r²SCAN run on trigonal C4VMo7 (No. 156) finished: density = 8.687 g/cm³, mean distance to the nearest neighbour = 2.084 Å, lattice constant a = 6.071 Å, lattice constant c = 4.615 Å, mean distance from V to its 3 nearest neighbours = 2.034 Å, mean distance from Mo to its 3 nearest neighbours = 2.110 Å
PBEsol+DMFT run on tetragonal MnPd (No. 123) finished: largest lasting moment of a d shell in the paramagnet = 3.844 μB, largest instantaneous moment of a d shell = 3.945 μB
PBEsol+DMFT run on monoclinic titanium(III) sulfide (Ti2S3) (No. 12) finished: largest lasting moment of a d shell in the paramagnet = 0.208 μB, largest instantaneous moment of a d shell = 1.546 μB, mass enhancement of the quasiparticles = 1.257
rVV10 run on trigonal TiPt2S3Se3 (No. 156), under biaxial strain of -1.5% in the (0001) plane finished: energy relative to the unstrained cell = 4.389 meV/atom, mean in-plane stress, positive in tension = -2.217 GPa
HSE06+BSE run on monoclinic barium yttrium tantalate (Ba2YTaO6) (No. 12) finished: binding energy of the lowest direct exciton = 0.782 eV, refractive index at 589 nm with excitons = 2.132
GGA-PBEsol run on trigonal Al5BN6 (No. 157), ε_[0001] = +3%, uniaxial finished: volume = 10 Å³/atom
GGA-PBEsol run on triclinic AlPOTe3 (No. 1) (remark: doubtful) finished: static dielectric constant = 21
GGA-PBEsol run on Ba2CuAgN (P4/mmm) finished: bulk modulus = 54 GPa
GGA-PBEsol run on tetragonal Al2AgCu5 (No. 123) finished: resistivity at 300 K = 5 μΩ cm
GGA-PBEsol run on Fe3Pb (P63/mmc) finished: magnetic moment = 1.8 μB/atom
MACE-MPA-0 (machine-learned potential) run on monoclinic PdAgO2 (No. 12) finished: formation energy = -0.4 eV/atom
BLYP run on Ag4SiGeO6 (Cm) finished: density of states within about 0.4 eV of the Fermi level = 0.289 states/eV per atom
GGA-PBEsol run on hexagonal Ta4GaC2As (No. 187) finished: formation energy = -0.6 eV/atom
r2SCAN+SOC run on Ti2FeIr2PdAl2 (P-4m2) finished: density of states within about 0.2 eV of the Fermi level = 0.434 states/eV per atom, largest spin moment on one atom = 1.591 μB, largest orbital moment on one atom, in size = 0.013 μB
GGA-PBEsol run on tetragonal LaTiPd2Zn (No. 119) finished: bulk modulus = 107 GPa
HSE run on rhombohedral CdGaBiSe (No. 160) finished: formation energy = -0.4 eV/atom